Ba3Ti2SnO9 (Cmmm), at 5 GPa by GGA-PBE (remark: doubtful) → me* 1.52 m_0